According to PBEsol, Al6Cu3Ni2Pt (#42) has a density of electronic states g(E) within roughly 0.4 eV on either side of the Fermi level of 0.245 states/eV per atom.

According to BLYP, ZrCo6Si4 (#187) has a density of electronic states g(E) within roughly 0.4 eV on either side of the Fermi level of 0.646 states/eV per atom.

According to r2SCAN+SOC, Ti3Te5 (P-1) has a density of electronic states g(E) within roughly 0.4 eV on either side of the Fermi level of 0.682 states/eV per atom.

According to PBEsol, Rh2RuYC (#123) (remark: doubtful: the average over energy may be far from the value at the Fermi level itself, and can even change the other way) has a density of electronic states g(E) within roughly 0.4 eV on either side of the Fermi level of 0.535 states/eV per atom.

According to optB88-vdW, the Si_Bi defect in BiBa3O (#166) (1 in 7) has a density of electronic states g(E) within roughly 0.4 eV on either side of the Fermi level of 0.452 states/eV per atom.

At the r2SCAN level, Pt substituting for Ni (next to 6 Cu and 6 Ni) in NiCu3Al2 (P3m1) (25% Pt) shows a density of electronic states g(E) within roughly 0.4 eV on either side of the Fermi level of 0.419 states/eV per atom, a spin polarization near the Fermi level of -10.02 % and a total spin magnetic moment of the cell of 0.477 Bohr magnetons.

According to PBEsol, the Si_Ga defect (site 3 of 3) in Ga4Cu3PdY2 (#21) (1 in 12) has a density of electronic states g(E) within roughly 0.4 eV on either side of the Fermi level of 0.488 states/eV per atom.

According to PBEsol, a neutral Ca interstitial in Ca5InGa2 (Fmmm) (32-atom cell) has a density of electronic states g(E) within roughly 0.4 eV on either side of the Fermi level of 0.755 states/eV per atom.

At the r2SCAN+SOC level, the Pb_In defect in In3Pd4 (#148) (1 in 12) shows a density of electronic states g(E) within roughly 0.4 eV on either side of the Fermi level of 0.334 states/eV per atom.

According to MS-B86bl, a neutral Nb interstitial in YNb2Ru3 (P4/mmm) (24-atom cell) has a density of electronic states g(E) within roughly 0.4 eV on either side of the Fermi level of 0.754 states/eV per atom.

At the r2SCAN level, the I_Te^{0} defect in CoTeI (#59) (24-atom cell) shows a density of electronic states g(E) within roughly 0.4 eV on either side of the Fermi level of 0.372 states/eV per atom, a spin polarization near the Fermi level of 12.23 %, a total spin magnetic moment of the cell of 1.884 Bohr magnetons and a max. atomic spin moment ms of 0.588 Bohr magnetons.

At the HSE06 level, the Ge_Si defect in CoFeSi (#62) (1 in 8) (remark: doubtful: the cells may be in different spin or electronic states, so their differences needn't come from the stated change) shows a density of electronic states g(E) within roughly 0.4 eV on either side of the Fermi level of 0.210 states/eV per atom, a spin polarization near the Fermi level of 2.33 %, a total spin magnetic moment of the cell of 32.11 Bohr magnetons and a max. atomic spin moment ms of 3.107 Bohr magnetons.

According to r2SCAN, Cu5Ni7 (#25) has a density of electronic states g(E) within roughly 0.4 eV on either side of the Fermi level of 0.880 states/eV per atom, a spin polarization near the Fermi level of -62.21 % and a max. atomic spin moment ms of 0.690 Bohr magnetons.

At the PBEsol level, the Sn_Y^{0} defect in SnPd2Y (#194) (32-atom cell) shows a density of electronic states g(E) within roughly 0.4 eV on either side of the Fermi level of 0.449 states/eV per atom.

At the r2SCAN+D4 level, the V_Ag^{0} defect in Cu7Ag (#10) (32-atom cell) shows a density of electronic states g(E) within roughly 0.4 eV on either side of the Fermi level of 0.280 states/eV per atom.

According to r2SCAN+SOC, Zn2Rh2MgLi (#1) has a density of electronic states g(E) within roughly 0.4 eV on either side of the Fermi level of 0.368 states/eV per atom.